ZrHfO₄ [Pc], Ti–H complex (Ti_Hf–Hᵢ), polar orthorhombic phase, Hf and Zr in alternate (001) planes, charge -2, spin 1/2, about C1 symmetry, nucleus: Zr with 7 O at 2.05 to 2.25 Å, 3.42 Å from the atom with the most spin by PBEsol on HSE06 geometries (remark: hardly checked against measurements for such a metal; the isotropic part lacks core polarization) -> ⁹¹Zr dipolar hyperfine term T (A∥ = a_iso + 2T) 0.05 MHz
monoclinic ZrO₂ [P2₁/c], Si–Y complex (Si_Zr–Y_Zr), charge 0, spin 1/2, about C1 symmetry, nucleus: Zr with 7 O at 2.05 to 2.31 Å, 2.12 Å from the atom with the most spin by r²SCAN on HSE06 geometries (remark: a lower, rearranged state exists; the isotropic part lacks core polarization; in a test radical the isotropic part was over 25% off the all-electron value) -> ⁹¹Zr dipolar hyperfine term T (A∥ = a_iso + 2T) -1.28 MHz